Computed values

According to transition-state theory on RPBE with r²SCAN+rVV10's prefactor, a single Pt adatom at a B step (with a triangular microfacet) of Au(111) (remark: the same calculation in r2SCAN+rVV10 missed its lab check on barriers; the adatom is metastable, as it's lower once it enters or rearranges the surface) has a ledge-diffusion hop rate per path along the step bottom at 25 °C of 5200 s⁻¹, a ledge-diffusion hop rate per path along the step bottom at 100 °C of 270000 s⁻¹, a ledge-diffusion hop rate per path along the step bottom at 250 °C of 2.5e+07 s⁻¹ and a ledge-diffusion hop rate per path along the step bottom at 400 °C of 3.1e+08 s⁻¹.